Calculated properties

Q: What does PBEsol on HSE06 geometries give for Sc on Al's site next to Zr on Al's site in wurtzite AlN [P63mc] (charge -1, spin 1, about Cs symmetry, nucleus: Al with 4 N at 1.87 to 1.88 Å, 2.89 Å from the atom with the most spin, mean of 2 alike) (remark: the isotropic part lacks core polarization)?
A: The isotropic hyperfine parameter a for ²⁷Al is 6.70 MHz and the ²⁷Al dipolar hyperfine coupling b (A_∥ = a_iso + 2b) is 0.81 MHz.

Q: What does DD-PBE0 on HSE06 geometries give for a Co_i center in alpha-alumina (charge +1, spin 1, about S6 symmetry, nucleus: Al with 6 O at 1.84 to 2.01 Å and 1 Co at 2.18 Å, 2.18 Å from the atom with the most spin, mean of 2 alike) (remark: the isotropic part lacks core polarization)?
A: The isotropic hyperfine parameter a for ²⁷Al is -18.0 MHz and the ²⁷Al dipolar hyperfine coupling b (A_∥ = a_iso + 2b) is 0.93 MHz.